Computed values

We ran optB88-vdW//rev-vdW-DF2 on the reaction SiCl2I2* → SiClI2* + Cl* on Si-terminated tetragonal WSi2(112) (remark: the same calculation in rev-vdW-DF2 missed its lab check; an adsorbate has partly split; further bonds break past the saddle) and found that its activation barrier relative to the adsorbed reactant is 0.82 eV.
When one Ne atom on free-standing monolayer h-BN with a single N vacancy (the relaxed defect's two sides differ, and one is called the upper, in its physisorption well on the upper side) is calculated with r2SCAN+rVV10, the height above the sheet's mid-plane is 2.79 Å, the lateral dist. to defect center is 2.69 angstrom, the net Bader charge of neon is -0.01 e, the minimum Ne(guest)–B(sheet) distance is 3.28 angstrom, the minimum Ne(guest)–N(sheet) distance is 3.23 angstrom and the maximum atomic displacement in the sheet is 0.01 angstrom.
When a C atom (in CH3Ga; bonded to 3 H and Ga) of reacted GaMe3 (split into CH3Ga (on Rh) and 2 × CH3 (on Rh)) on bare Rh(111) (coverage 1.01 per nm²) is calculated with RPBE ΔSCF on r2SCAN+rVV10 geometries (remark: its lab check passed, but had no case like this; other products may be lower), the C 1s core-level binding energy (CLBE, Fermi-level reference, aligned to one measured peak) is 283.85 eV.
When Ir at the Ti position in rock-salt titanium(III) nitride is calculated with RPBE (remark: not checked against measurements), the relaxation volume is 2.3 Å3, the dE_f/dε for biaxial strain in the (001) plane, tension positive is -59 meV/% and the formation energy change per unit tensile strain under [100] uniaxial stress is -24 meV/%.
We ran LAK on r2SCAN geometries on an O atom (bonded to 2 In and 2 Zn; 2.90 Å from the defect) at an O vacancy (charge +2; the missing O was bonded to 2 In and 2 Zn; nearest metals In at 1.6 Å, Zn at 2.8 Å, In at 2.8 Å, Zn at 3.2 Å and Zn at 3.2 Å) in amorphous In-Zn mixed oxide with a molar In-to-Zn ratio of 1:3 (remark: such values missed their lab check; a learned potential made the glass; includes a lasting rearrangement of the glass) and found that its ¹⁷O quadrupole coupling C_Q (eQV_zz/h) is 3.04 MHz.
When the gas-phase dissociative electron attachment e⁻ + SiMe2(NEtMe) → SiMe(NEtMe) + CH3⁻ is calculated with ωB97M-V//ωB97X-D3(BJ) (remark: not checked against measurements), the minimum energy thermochemically required for the reaction at 0 K is 1.90 eV.
When beta-tungsten monoboride in Cmcm (crystal structure from r2SCAN, cell edges c, a, b in order of increasing length) is calculated with r²SCAN, the ⟨vF⟩ is 8.10 ×10⁵ m/s.
We ran r2SCAN+rVV10//rev-vdW-DF2 on the MoSi2(110) surface step HCO(a) → CH(a) + O(a) (tetragonal phase, Mo/Si-terminated) (remark: the same calculation in rev-vdW-DF2 missed its lab check) and found that its activation barrier relative to the adsorbed reactant is 0.50 eV.